Crystal & Case & Method & Remark & per-cell infrared absorption intensity for light polarized normal to the surface [km/mol] \\
\hline
amorphous SiO₂ surface carrying 4.1 × 10¹⁴ OH/cm² & band of the Si-O stretch of OH bonded to Hf and Si (one mode per cell) at the reacting site before the step O-H* + O-HfBr3* → (O)2HfBr2* + HBr (earlier: HfBr4 binds at O-H and loses Br as HBr), A_cell = 1.5 nm² & GGA-PBEsol & not checked against measurements; one small patch, and a learned potential made the glass & 18 \\